First-principles data

a free-standing (010) film of 6 cation layers cut from non-polar orthorhombic (Pbcn) Hf0.5Zr0.5O2, indexed on a 4.9 × 5.7 × 5.2 Å cell, Hf and Zr in alternate planes, with 2 H2O taken up on each face per 26 Å² cell by r²SCAN+rVV10 (remark: not checked against measurements; it may have no barrier to the lower form; sensitive to the arrangement of H; only metastable) → ⟨d(OH–cation)⟩ for OH shared by 2 cations (higher-vacuum-level surface) 2.14 Å, average Bader charge q(OH) at sites with 2 nearest-neighbour cations on the face of higher vacuum level -0.70 e, average bond length d of H2O with 1 cation neighbor on the higher-vacuum-level side 2.31 Å, average H2O Bader charge on the termination with the higher vacuum level (species bound to 1 cation) 0.01 e
free-standing (-111) slab of monoclinic (P21/c) HfO2 with 5 cation layers, with 3 H2O taken up on each face per 44 Å² cell by r²SCAN+rVV10 (remark: not checked against measurements) → average bond length of surface OH bridging 2 metal atoms 2.18 Å, average net charge from Bader analysis of surface OH attached to 2 metal centers -0.69 e, average bond length d_avg between surface H2O and its 1 coordinating cation 2.28 Å, mean net Bader charge of H2O attached to 1 cation at the surface 0.00 e